Calculated properties

When Ba substituting for Pb in B1 lead monoselenide is calculated with HSE06 (remark: this method missed its lab check), the only stable charge state is 0.00 e.
We ran r2SCAN on P substituting for Ge neighboring Al substituting for Ge in hexagonal germanium(IV) oxide (charge 0, C1 symmetry, local vibrational mode: the 6th highest of 12, in a phonon gap) and found that its mode kinetic energy fraction on the smaller contributor of 2 nearby Ge atoms is 0.04, its kinetic energy distribution (KED) fraction for the Al atom in the defect is 0.04 and its angle of the mode eigenvector to the crystallographic c axis at the defect's phosphorus atom is 5 °.
We ran RPBE on a single Ta adatom on Pt(111) under 1.5% of biaxial compression (remark: the same calculation in r2SCAN+rVV10 missed its lab check on metal adatoms) and found that its adsorption energy referenced to the isolated gas-phase atom (negative if bound) is -7.236 eV.
We ran rev-vdW-DF2 on Si-terminated Mo$_{3}$Si(110) with 5.9 I per nm² preadsorbed plus a further adsorbed I atom (1.35 nm² cell) (remark: this method missed its lab check on clean surfaces) and found that its adsorption energy E$_{ads}$ (negative = bound) is -1.31 eV and its adsorption energy difference from the bare surface (positive if weaker) is 1.25 eV.